At the DFT (PBEsol) level, the (100) surface of NiCu [C2/m] (8.1 Å thick) shows a near-Fermi-level density of states (DOS, window half-width ≈ 0.2 eV) of 1.171 states/eV per atom, a spin polarization near E$_F$ of -62.80 % and a max. atomic spin moment m$_s$ of 0.420 μ_B. At the DFT (PBEsol) level, BaN$_2$ [C2/c] shows a near-Fermi-level density of states (DOS, window half-width ≈ 0.2 eV) of 0.473 states/eV per atom. According to DFT (PBE), the (110) surface of B2 HfRu [Pm$\bar{3}$m] (13.6 Å thick) has a near-Fermi-level density of states (DOS, window half-width ≈ 0.2 eV) of 0.521 states/eV per atom. At the PW91 level, the (110) surface of CoAgCu [I4mm] (5.5 Å film) shows a near-Fermi-level density of states (DOS, window half-width ≈ 0.2 eV) of 0.928 states/eV per atom, a spin polarization near E$_F$ of -65.86 % and a max. atomic spin moment m$_s$ of 1.797 μ_B. At the DFT (PBEsol) level, CoAuInBi [Pmn2$_1$] shows a near-Fermi-level density of states (DOS, window half-width ≈ 0.2 eV) of 0.593 states/eV per atom. At the DFT (PBEsol) level, the (100) surface of Zr$_3$Ti$_2$N$_5$ [C2/m] (3.5 Å thick) shows a near-Fermi-level density of states (DOS, window half-width ≈ 0.2 eV) of 0.656 states/eV per atom. At the DFT (PBE) level, the (11-20) surface of TaNbN2 [P-6m2] (7.3 Å film) shows a near-Fermi-level density of states (DOS, window half-width ≈ 0.2 eV) of 0.507 states/eV per atom. According to DFT (PBE), the (11$\bar{2}$0) surface of BaCu$_2$Ga [R$\bar{3}$m] (4.3 Å thick) has a near-Fermi-level density of states (DOS, window half-width ≈ 0.2 eV) of 0.894 states/eV per atom. At the DFT (PBEsol) level, the (101) surface of phi-AgIn$_2$ (10.8 Å thick) (remark: doubtful) shows a near-Fermi-level density of states (DOS, window half-width ≈ 0.2 eV) of 0.391 states/eV per atom. At the rev-vdW-DF2 level, a 2D sheet of MnTiS$_2$Br$_2$ [Pmm2] (layer count 1) shows a near-Fermi-level density of states (DOS, window half-width ≈ 0.2 eV) of 0.545 states/eV per atom, a spin polarization near E$_F$ of 33.65 % and a max. atomic spin moment m$_s$ of 3.862 μ_B. According to DFT (PBEsol), ζ-Nb$_4$C$_3$ has a near-Fermi-level density of states (DOS, window half-width ≈ 0.2 eV) of 0.389 states/eV per atom. According to DFT (PBE), the (110) surface of NbRu$_2$Al [P4/mmm] (4.4 Å thick) (remark: doubtful) has a near-Fermi-level density of states (DOS, window half-width ≈ 0.2 eV) of 0.989 states/eV per atom. According to DFT (LDA), the (11$\bar{2}$0) surface of RuIr [P$\bar{6}$m2] (8.1 Å thick) has a near-Fermi-level density of states (DOS, window half-width ≈ 0.2 eV) of 1.513 states/eV per atom. At the DFT (PBEsol) level, the (110) surface of L10 NiFe [P4/mmm] (3.5 Å thick) shows a near-Fermi-level density of states (DOS, window half-width ≈ 0.2 eV) of 1.036 states/eV per atom, a spin polarization near E$_F$ of -63.45 % and a max. atomic spin moment m$_s$ of 2.841 μ_B. According to DFT (PBEsol), the (001) surface of Ni [Fm-3m] (3.5 Å film) has a near-Fermi-level density of states (DOS, window half-width ≈ 0.2 eV) of 1.805 states/eV per atom, a spin polarization near E$_F$ of -79.18 % and a max. atomic spin moment m$_s$ of 0.765 μ_B. According to DFT (PBEsol), the (10$\bar{1}$0) surface of NiAs-type CrSb (3.5 Å thick) has a near-Fermi-level density of states (DOS, window half-width ≈ 0.2 eV) of 1.094 states/eV per atom, a spin polarization near E$_F$ of 5.14 % and a max. atomic spin moment m$_s$ of 3.450 μ_B. At the DFT (PBE) level, the (10-10) surface of delta′-NbN [P63/mmc] (7.7 Å film) shows a near-Fermi-level density of states (DOS, window half-width ≈ 0.2 eV) of 0.452 states/eV per atom. At the DFT (r2SCAN) level, D022-TiGa$_3$ shows a near-Fermi-level density of states (DOS, window half-width ≈ 0.2 eV) of 0.345 states/eV per atom and a mean Fermi velocity ⟨v$_F$⟩ of 5.896 10⁵ m/s. According to DFT (PBE), Co$_3$Cu$_2$ [Immm] has a near-Fermi-level density of states (DOS, window half-width ≈ 0.2 eV) of 0.985 states/eV per atom, a spin polarization near E$_F$ of -67.15 % and a max. atomic spin moment m$_s$ of 1.591 μ_B. According to DFT (r2SCAN), a sheet of VS2 [P-3m1] (2 layers) has a near-Fermi-level density of states (DOS, window half-width ≈ 0.2 eV) of 0.680 states/eV per atom. According to DFT (PBEsol), the (100) surface of Mn2AlB2 MAB phase [Cmmm] (5.7 Å film) has a near-Fermi-level density of states (DOS, window half-width ≈ 0.2 eV) of 0.545 states/eV per atom, a spin polarization near E$_F$ of -23.37 % and a max. atomic spin moment m$_s$ of 2.023 μ_B. At the DFT (r2SCAN) level, the (110) surface of HfPtBi [I4mm] (12.1 Å thick) (remark: doubtful) shows a near-Fermi-level density of states (DOS, window half-width ≈ 0.2 eV) of 0.495 states/eV per atom. At the rev-vdW-DF2 level, YNi$_2$B$_2$C [I4/mmm] shows a near-Fermi-level density of states (DOS, window half-width ≈ 0.2 eV) of 0.474 states/eV per atom. At the DFT (LDA) level, a sheet of HfTaPtSe6 [Cm] (2 layers) (remark: doubtful) shows a near-Fermi-level density of states (DOS, window half-width ≈ 0.2 eV) of 0.428 states/eV per atom.